DFT results

When ordered In0.5Al0.5Sb0.25As0.25P0.5 (Pmm2, No. 25) (m/n superlattice, m = 3, n = 3) is calculated with DFT (PBEsol), the average distance between Sb and its 4 nearest neighbours is 2.682 Å.

When Ge2TaZr (Pmmm, No. 47) is calculated with DFT (PBE), the electronic DOS in a window of about ±0.4 eV centered on the Fermi energy is 0.496 states/eV per atom.